Computed values

DFT (PBEsol) gives hexagonal Ta3Ni3Ge2Si (No. 174) a DOS at EF of 0.853 states/eV per atom. DFT (PBE) predicts that tetragonal Bi2O2Te (No. 139) has a DOS at EF of 0.048 states/eV per atom. DFT (PBEsol) predicts that cubic Ni (No. 225) has a DOS at EF of 1.701 states/eV per atom, an average band velocity magnitude at EF of 2.881 10⁵ m/s, a spin polarization P close to the Fermi level of -80.75 %, a G_VRH of 107.5 GPa, a Young's modulus E in the Hill approximation of 278.6 GPa and an elastic constant C11 of 316.6 GPa. As measured, it has a shear modulus of 76 GPa (typical value), a Young's modulus of 200 GPa (fcc) and a C11 of 250 GPa (298 K). r2SCAN meta-GGA gives trigonal NiZnSn2 (No. 164) (-2% biaxial strain in the (0001) plane) a DOS at EF of 0.380 states/eV per atom, an average band velocity magnitude at EF of 9.127 10⁵ m/s and an average of the two in-plane principal stresses (tension taken as positive) of -3.758 GPa. WC gives trigonal Ga2NP (No. 156) (+3% biaxial strain in the (0001) plane) a DOS at EF of 0.081 states/eV per atom. LDA (VWN) gives hexagonal TaMoS4 (No. 187) (at 0.5 GPa) a DOS at EF of 0.418 states/eV per atom. WC gives cubic TiSi2 (No. 225) a DOS at EF of 1.266 states/eV per atom and an average band velocity magnitude at EF of 3.139 10⁵ m/s. LDA (VWN) predicts that rock-salt InN (Fm-3m) has a DOS at EF of 0.013 states/eV per atom.